Calculated properties

Compound & Case & Method & Remark & Thermochemical threshold Eth(0 K) [eV] \\
\hline
the gas-phase dissociative electron attachment e⁻ + MoO2(NMe2)2 → MoO(NMe2)2⁻ + O & - & r2SCAN-D4//ωB97X-D3(BJ) & not checked against measurements & 6.43 \\
gas-phase dissociative ionization e⁻ + BMe(NH2) → BMe⁺ + NH2 + 2 e⁻ & - & r2SCAN-D4//ωB97X-D3(BJ) & not checked against measurements & 13.20 \\
gas-phase dissociative electron attachment e⁻ + IrCp(CO)(NCMe) → Ir(CO)(NCMe) + Cp⁻ & NCMe: acetonitrile & PBE0-D3(BJ)//ωB97X-D3(BJ) & not checked against measurements & 1.40 \\
gas-phase DEA channel BF₃(py) + e⁻ → F⁻ + BF₂(py) & py: pyridine & B2GP-PLYP-D3(BJ)//ωB97X-D3(BJ) & not checked against measurements & 2.52 \\
gas-phase ion-pair formation e⁻ + GaMe(O2CH) → Ga(O2CH)⁺ + CH3⁻ + e⁻ & - & CCSD(T)//ωB97X-D3(BJ) & not checked against measurements & 10.33 \\
electron-impact fragmentation of CFBr gas into the cation CF⁺ and the atomic anion Br⁻ & - & CCSD(T)//ωB97X-D3(BJ) & not checked against measurements & 8.46 \\
the gas-phase ion-pair formation e⁻ + HiPr-amd → CH3CHNHC(CH3)NCH(CH3)2⁺ + CH3⁻ + e⁻ & parent molecule: N,N'-diisopropylacetamidine & B2GP-PLYP-D3(BJ)//ωB97X-D3(BJ) & not checked against measurements & 8.90 \\
gas-phase dissociative electron attachment e⁻ + Nb(NtBu)F3 → NbF3⁻ + NtBu & - & PBE0-D3(BJ)//ωB97X-D3(BJ) & not checked against measurements; a ground state's spin is unsure & 4.61 \\
gas-phase ion-pair formation e⁻ + GaMe3(NCMe) → GaMe3⁻ + MeCN⁺ + e⁻ & NCMe: acetonitrile & r2SCAN-D4//ωB97X-D3(BJ) & not checked against measurements & 12.18 \\
electron-impact fragmentation of TaCl(NH₂) gas into the cation Ta(NH₂)⁺ and the atomic anion Cl⁻ & - & ωB97M-V//ωB97X-D3(BJ) & not checked against measurements; a ground state's spin is unsure; spin-contaminated & 8.44 \\
gas-phase dissociative ionization e⁻ + HfMe(OMe) → Hf(OMe) + CH3⁺ + 2 e⁻ & - & B2GP-PLYP-D3(BJ)//ωB97X-D3(BJ) & not checked against measurements & 12.69 \\
gas-phase dissociative ionization e⁻ + EtC≡CEt → CH3CH2CCCH2 + CH3⁺ + 2 e⁻ & parent molecule: 3-hexyne & ωB97M-V//ωB97X-D3(BJ) & - & 13.00 \\
gas-phase dissociative electron attachment e⁻ + ZnMe2(NMe3) → ZnMe(NMe3)⁻ (as loosely held pieces) + CH3 & - & ωB97M-V//ωB97X-D3(BJ) & not checked against measurements & 2.62 \\
gas-phase EI fragmentation POBr + e⁻ → [PO]⁺ + Br + 2e⁻ & - & B2GP-PLYP-D3(BJ)//ωB97X-D3(BJ) & not checked against measurements & 11.39 \\
gas-phase dissociative electron attachment e⁻ + Ta(OEt)2 → Ta(OEt)⁻ + OEt & - & ωB97M-V//ωB97X-D3(BJ) & not checked against measurements; a ground state's spin is unsure; a structure keeps a stray imaginary mode & 5.10 \\
the gas-phase ion-pair formation e⁻ + Al(OAc)3 → Al(OAc)2⁺ + OAc⁻ + e⁻ & - & r2SCAN-D4//ωB97X-D3(BJ) & not checked against measurements & 8.26 \\
gas-phase dissociative electron attachment e⁻ + SeCl(NEtMe) → SeCl⁻ + NEtMe & - & PBE0-D3(BJ)//ωB97X-D3(BJ) & not checked against measurements & -0.08 \\
the gas-phase dissociative electron attachment e⁻ + BCl2(NMe3) → BCl(NMe3) + Cl⁻ & - & CCSD(T)//ωB97X-D3(BJ) & not checked against measurements & 0.75 \\
the gas-phase ion-pair formation e⁻ + B(O)Me → BO⁻ + CH3⁺ + e⁻ & - & CCSD(T)//ωB97X-D3(BJ) & not checked against measurements & 12.10 \\
the gas-phase dissociative ionization e⁻ + Mo(O)H → MoO + H⁺ + 2 e⁻ & - & B2GP-PLYP-D3(BJ)//ωB97X-D3(BJ) & not checked against measurements & 16.51 \\
the gas-phase dissociative ionization e⁻ + BCl(OH)2 → B(OH)2⁺ + Cl + 2 e⁻ & - & PBE0-D3(BJ)//ωB97X-D3(BJ) & not checked against measurements & 12.00 \\
gas-phase ion-pair formation e⁻ + Ta(O)Me2 → TaMe2⁺ + O⁻ + e⁻ & - & PBE0-D3(BJ)//ωB97X-D3(BJ) & not checked against measurements & 13.29 \\
gas-phase dissociative electron attachment e⁻ + SnMe2(OH) → SnMe(OH) + CH3⁻ & - & CCSD(T)//ωB97X-D3(BJ) & not checked against measurements & 1.16 \\
the gas-phase ion-pair formation e⁻ + Te(NH2)(NEtMe) → Te(NH2)⁻ + NEtMe⁺ (rearranged) + e⁻ & - & ωB97M-V//ωB97X-D3(BJ) & not checked against measurements & 5.44 \\